First-principles data

melt-quenched amorphous Al0.43Hf0.3Si0.27O1.785
functional: r2SCAN+rVV10
remark: a learned potential made the glass
volumetric mass density: 4.972 g/cm3
tensile modulus: 124 GPa
mean cationic coordination number ⟨CN⟩: 4.93
average distance between bonded atoms: 1.883 Å
energy of formation ΔE_f: -3.27 eV per atom

amorphous Hf45Zr29Al16Si10 oxide
functional: r2SCAN+rVV10
remark: a learned potential made the glass
volumetric mass density: 6.714 g/cm3
tensile modulus: 130 GPa
mean cationic coordination number ⟨CN⟩: 5.90
average distance between bonded atoms: 2.045 Å
energy of formation ΔE_f: -3.54 eV per atom